* monoclinic ZrS<sub>3</sub> (P2<sub>1</sub>/m, No. 11), (001) face: the study of adsorption in HSE06 (starting from r2SCAN+rVV10's structures) HSE06-calculated hydrogen adsorption energy ΔE_H 1.15 eV
* GdCu5In (Pnma): DFT (r2SCAN) (remark: the magnetic order is undecided) magnetic moment 1.05 Bohr magnetons per atom
* hexagonal Ni<sub>5</sub>Ge<sub>3</sub> (P-62m, No. 189): DFT (r2SCAN) magnetic moment 0.00 Bohr magnetons per atom
* orthorhombic CaHf<sub>4</sub>N<sub>6</sub> (Cmcm, No. 63), neutral v<sub>N</sub>, under nitrogen-rich conditions: DFT (r2SCAN) defect formation enthalpy ΔH<sub>f</sub> 2.47 eV
* zinc-blende GaAs (F-43m): G0W0@r2SCAN computed G₀W₀ quasiparticle band gap 1.44 eV [expt.: band gap = 1.43 eV (bulk)]
* triclinic Cu<sub>8</sub>Mg<sub>16</sub>PdIn<sub>7</sub>Se<sub>32</sub> (P1, No. 1): r2SCAN+rVV10 magnetic moment 0.00 Bohr magnetons per atom
* orthorhombic InTe<sub>2</sub> (Pnnm, No. 58): hybrid DFT (HSE06) computed band-gap energy 0.10 eV
* Sc2Cu2Si3 (Cmcm), (112) surface, slab: large: RPBE DFT-RPBE adsorption energy E<sub>ads</sub> of O -1.41 eV
* ilmenite-type LiTaO<sub>3</sub> (R-3, No. 148): r2SCAN+U G 40 GPa, elastic modulus (E) 105 GPa [expt.: LiTaO3 (R3c): Young's modulus = 200 GPa (approximate value); LiTaO3 (trigonal, R3c): shear modulus = 92.02 GPa (298 K, Hill average of single-crystal elastic constants)]
* TlAsO2 (Cc): DD-r2SCANH with spin-orbit coupling computed band-gap energy 3.80 eV
* Nb4CoSi (P4/mcc): DFT (r2SCAN) elongation of the crystal's equilibrium form 1, flatness of the minimum-surface-energy crystal shape 1.03, Wulff-averaged surface energy 2.586 J/m^2, formation energy of a 5-nanometer particle -0.032 eV atom⁻¹, sphericity of the Wulff shape 0.97
* cubic Pt (Pm-3m, No. 221), spin polarisation off: DFT (r2SCAN) formation energy 0.02 eV atom⁻¹
* Al4SnC4 (P63mc): hybrid DFT (HSE06) computed min. direct gap 2.41 eV, computed electronic band gap E<sub>g</sub> with SOC included 1.45 eV, density 4.08 g/cm3, energy relative to competing phases 222 meV/atom
* triclinic Ag<sub>2</sub>Mo<sub>2</sub>O<sub>7</sub>: DFT (r2SCAN) formation energy -1.61 eV atom⁻¹
* triclinic Ga<sub>15</sub>MoSe<sub>40</sub> (P1, No. 1): r2SCAN+rVV10 (remark: the magnetic order is undecided) largest atomic magnetic moment 0.77 μB, net magnetization 0.01 T, E(lowest non-FM order) − E(FM) 0.0 meV per magnetic atom
* hexagonal Co<sub>3</sub>GaPb<sub>2</sub> (P6/mmm, No. 191), (0001) face: DFT (r2SCAN) surface formation energy 0.49 J/m^2